Simulation summary

Within B2GP-PLYP-D3(BJ)//ωB97X-D3(BJ), the THF-loss channel leading to InCl3⁻ in gas-phase DEA to InCl3·THF (thf: tetrahydrofuran) (remark: not checked against measurements) is found to have a thermochemical reaction threshold ΔE(0 K) of -1.18 eV.